{"compound": "Mg2InGa", "space_group": "P4/mmm", "method": "r2SCAN, from the optical spectrum", "Drude plasma frequency [eV]": 9.52}
{"compound": "In3O3(BO3)", "space_group": "P63/m", "method": "DFT-r2SCAN", "calculated bandgap energy [eV]": 2.48}
{"compound": "SrSbO2Br", "space_group": "Cmcm", "method": "DFT-HSE06", "magnetic moment per atom [Bohr magnetons per atom]": 0.00}
{"compound": "VReO6", "space_group": "C2", "method": "DFT-HSE06", "calculated E_g (direct) [eV]": 3.27, "density [g cm⁻³]": 5.21}
{"compound": "SrSbF5", "space_group": "Pbcm", "method": "r2SCAN+rVV10", "density [g cm⁻³]": 4.79, "energy above the convex hull of competing phases [meV/atom]": -38, "cohesion energy [eV per atom]": 4.62}
{"compound": "Th3As4", "space_group": "I-43d", "system": "temperature: 600", "method": "Boltzmann equation in r2SCAN", "BTE-calculated mean phonon thermal conductivity κ_ph at 600 K using the r²SCAN functional [W m⁻¹ K⁻¹]": 1.65, "lattice thermal conductivity along the least conductive direction at 600 K (BTE, r2SCAN) [W m⁻¹ K⁻¹]": 1.65, "ratio of κ_L in the most conductive direction to that in the least conductive at 600 K (Boltzmann transport, r²SCAN)": 1.00, "⟨Γ/ω⟩ (phonon BTE, r2SCAN, 600 K) [%]": 1.6, "proportion of κ_L due to wave-like phonon tunnelling at 600 K (Boltzmann equation, r2SCAN) [%]": 9}
{"compound": "Ba4TiSn3O12", "space_group": "Im-3m", "method": "a calculation of effective masses (r2SCAN on HSE06's structure, without spin-orbit coupling)", "magnitude of the exchange splitting of the valence band edge [eV]": 0.00}
{"compound": "stannous sulfide", "space_group": "P213", "method": "DFT-r2SCAN", "formation energy per atom [eV per atom]": -0.45, "lab value": "SnS (Pnma): formation enthalpy = -100 kJ/mol (298 K)"}
{"compound": "WI4Br2", "space_group": "C2/m", "method": "HSE06+D3", "calculated bandgap energy [eV]": 0.32}
{"compound": "YRuP", "space_group": "P63/mmc", "method": "DFT-r2SCAN", "volume [Å3/atom]": 18.8}
{"compound": "Hg3Tl4Pb3", "space_group": "P63mc", "method": "DFT-r2SCAN", "density [g cm⁻³]": 11.37, "energy above the convex hull of competing phases [meV/atom]": 51, "cohesion energy [eV per atom]": 1.79, "electronic DOS g(E_F) [per eV per atom]": 0.63}
{"compound": "I-copper tungsten sulfide", "method": "DFT-r2SCAN", "magnetic moment per atom [Bohr magnetons per atom]": 0.00}